[B2GP-PLYP-D3(BJ)//ωB97X-D3(BJ)] electron-induced dipolar dissociation of gaseous WO2(NH2)2 into O⁻ and WO(NH2)2⁺ (remark: not checked against measurements): thermochemical onset at 0 K = 12.99 eV
[CCSD(T)//ωB97X-D3(BJ)] gas-phase dissociative ionization e⁻ + B(NMe2) → B + NMe2⁺ + 2 e⁻ (remark: not checked against measurements; a ground state's spin is unsure; the ion is taken intact, though it has a lower isomer): thermochemical onset at 0 K = 14.08 eV
[ωB97M-V//ωB97X-D3(BJ)] gas-phase dissociative electron attachment e⁻ + Zn(CH2Ph)Cl → Zn(CH2Ph) + Cl⁻ (remark: not checked against measurements): thermochemical onset at 0 K = 1.00 eV
[B2GP-PLYP-D3(BJ)//ωB97X-D3(BJ)] gas-phase ion-pair formation e⁻ + GaCl(NMe2) → GaCl⁻ + NMe2⁺ + e⁻ (remark: not checked against measurements; a ground state's spin is unsure; the ion is taken intact, though it has a lower isomer): thermochemical onset at 0 K = 9.56 eV
[PBE0-D3(BJ)//ωB97X-D3(BJ)] gas-phase dissociative ionization e⁻ + BH2(OiPr) → BH2⁺ + OiPr + 2 e⁻ (remark: not checked against measurements): thermochemical onset at 0 K = 14.30 eV
[PBE0-D3(BJ)//ωB97X-D3(BJ)] the gas-phase ion-pair formation e⁻ + ZrCpH2 → ZrH2⁺ + Cp⁻ + e⁻ (remark: not checked against measurements): thermochemical onset at 0 K = 9.89 eV
[r²SCAN-D4//ωB97X-D3(BJ)] gas-phase dissociative electron attachment e⁻ + SnMe3(CF3) → SnMe3⁻ + CF3 (remark: not checked against measurements): thermochemical onset at 0 K = 1.27 eV
[B2GP-PLYP-D3(BJ)//ωB97X-D3(BJ)] gas-phase ion-pair formation e⁻ + Hmmp → CH3OCHC(CH3)2OH⁺ + H⁻ + e⁻, parent molecule: 1-methoxy-2-methyl-2-propanol (remark: not checked against measurements): thermochemical onset at 0 K = 9.76 eV
[r²SCAN-D4//ωB97X-D3(BJ)] the gas-phase dissociative electron attachment e⁻ + GeF2Cl2 → GeF2Cl + Cl⁻ (remark: not checked against measurements): thermochemical onset at 0 K = 0.28 eV
[B2GP-PLYP-D3(BJ)//ωB97X-D3(BJ)] gas-phase ion-pair formation e⁻ + Mo(EtCp)(CO)2(NO) → Mo(EtCp)(CO)2⁺ (rearranged) + NO⁻ + e⁻ (remark: not checked against measurements; a ground state's spin is unsure): thermochemical onset at 0 K = 10.61 eV
[ωB97M-V//ωB97X-D3(BJ)] the gas-phase dissociative electron attachment e⁻ + GaMe2(CH2SiMe3) → GaMe2 + CH2SiMe3⁻ (remark: not checked against measurements): thermochemical onset at 0 K = 2.43 eV
[r²SCAN-D4//ωB97X-D3(BJ)] gas-phase dissociative ionization e⁻ + Si(CH2tBu)(OMe)3 → Si(OMe)3 + CH2tBu⁺ (rearranged) + 2 e⁻ (remark: not checked against measurements): thermochemical onset at 0 K = 10.13 eV
[r²SCAN-D4//ωB97X-D3(BJ)] the gas-phase dissociative electron attachment e⁻ + GeF2Cl2 → GeF2Cl⁻ + Cl (remark: not checked against measurements): thermochemical onset at 0 K = 0.19 eV
[r²SCAN-D4//ωB97X-D3(BJ)] appearance of Cl⁺ from gaseous MoCl(CO)4 under electron impact (co-products: Mo(CO)4 + 2 e⁻) (remark: not checked against measurements): thermochemical onset at 0 K = 16.12 eV
[ωB97M-V//ωB97X-D3(BJ)] gas-phase dissociative electron attachment e⁻ + MoF5(NHtBu) → MoF5⁻ + NHtBu (remark: not checked against measurements): thermochemical onset at 0 K = -1.36 eV
[B2GP-PLYP-D3(BJ)//ωB97X-D3(BJ)] appearance of Cl⁺ from gaseous C2HCl3 under electron impact (co-products: CHClCCl + 2 e⁻), parent molecule: trichloroethylene (remark: this method's mean absolute error is over its lab check's limit): thermochemical onset at 0 K = 16.65 eV
[PBE0-D3(BJ)//ωB97X-D3(BJ)] gas-phase dissociative ionization e⁻ + HfCl2(OiPr) → HfCl2 + OiPr⁺ (rearranged) + 2 e⁻ (remark: not checked against measurements): thermochemical onset at 0 K = 10.94 eV
[B2GP-PLYP-D3(BJ)//ωB97X-D3(BJ)] the gas-phase dissociative electron attachment e⁻ + BOI → BI + O⁻ (remark: not checked against measurements): thermochemical onset at 0 K = 7.21 eV
[B2GP-PLYP-D3(BJ)//ωB97X-D3(BJ)] gas-phase dissociative electron attachment e⁻ + Ga(CH2Ph)Cl2 → GaCl2⁻ + CH2Ph (remark: not checked against measurements; spin-contaminated): thermochemical onset at 0 K = -0.19 eV
[ωB97M-V//ωB97X-D3(BJ)] dissociative electron ionisation of an isolated CoClBr molecule into CoBr⁺, atomic chlorine and 2 outgoing electrons (remark: not checked against measurements): thermochemical onset at 0 K = 12.74 eV
[r²SCAN-D4//ωB97X-D3(BJ)] gas-phase dissociative ionization e⁻ + Zr(NH2)2(NMe2) → Zr(NH2)(NMe2) + NH2⁺ + 2 e⁻ (remark: not checked against measurements; a ground state's spin is unsure): thermochemical onset at 0 K = 15.47 eV
[ωB97M-V//ωB97X-D3(BJ)] gas-phase dissociative ionization e⁻ + La(SMe)3 → La(SMe)2 + SMe⁺ + 2 e⁻ (remark: not checked against measurements): thermochemical onset at 0 K = 13.10 eV
[r²SCAN-D4//ωB97X-D3(BJ)] the gas-phase ion-pair formation e⁻ + SiF2(SH) → SiF(SH)⁺ + F⁻ + e⁻ (remark: not checked against measurements): thermochemical onset at 0 K = 10.72 eV
[PBE0-D3(BJ)//ωB97X-D3(BJ)] gas-phase dissociative ionization e⁻ + SiEt(OMe) → SiEt⁺ + OCH3 + 2 e⁻ (remark: not checked against measurements): thermochemical onset at 0 K = 11.25 eV
[r²SCAN-D4//ωB97X-D3(BJ)] gas-phase dissociative electron attachment e⁻ + Si(O)MeCl → Si(O)Me + Cl⁻ (remark: not checked against measurements): thermochemical onset at 0 K = 0.93 eV
[PBE0-D3(BJ)//ωB97X-D3(BJ)] the gas-phase dissociative ionization e⁻ + Ir(SiH3)(CO)3 → Ir(SiH3)(CO)2⁺ + CO + 2 e⁻ (remark: not checked against measurements): thermochemical onset at 0 K = 9.93 eV
[PBE0-D3(BJ)//ωB97X-D3(BJ)] the gas-phase dissociative ionization e⁻ + Ir(hfac)(C2H4)2 → Ir(hfac)(C2H4)⁺ + C2H4 + 2 e⁻, hfac: hexafluoroacetylacetonato (remark: not checked against measurements): thermochemical onset at 0 K = 10.12 eV
[B2GP-PLYP-D3(BJ)//ωB97X-D3(BJ)] the gas-phase ion-pair formation e⁻ + BH(OH) → B(OH)⁺ + H⁻ + e⁻ (remark: not checked against measurements): thermochemical onset at 0 K = 11.41 eV
[ωB97M-V//ωB97X-D3(BJ)] gas-phase ion-pair formation e⁻ + MoO2Cl(NEt2) → MoO2Cl⁻ + NEt2⁺ (rearranged) + e⁻ (remark: not checked against measurements; a ground state's spin is unsure): thermochemical onset at 0 K = 6.08 eV
[B2GP-PLYP-D3(BJ)//ωB97X-D3(BJ)] the gas-phase dissociative ionization e⁻ + Rh(SiH3)(CO)4 → Rh(CO)4⁺ + SiH3 + 2 e⁻ (remark: not checked against measurements): thermochemical onset at 0 K = 9.70 eV
[B2GP-PLYP-D3(BJ)//ωB97X-D3(BJ)] the gas-phase dissociative electron attachment e⁻ + SiFBr2I → SiFBrI⁻ + Br (remark: not checked against measurements): thermochemical onset at 0 K = 0.84 eV
[CCSD(T)//ωB97X-D3(BJ)] gas-phase DEA process e⁻ + Al(OH) → Al + OH⁻ (remark: not checked against measurements): thermochemical onset at 0 K = 3.84 eV